Calculated properties

Formula & Symmetry & Theory & Remark & Energy of mixing from W2B3 and W2C3 in the Imm2 structure [meV/atom] \\
\hline
W₂BC₂ & Imm2, No. 44 & PET-MAD-S 1.6 (machine-learned potential) & doubtful: the cell and its end members may not have kept one structure & 8.554 \\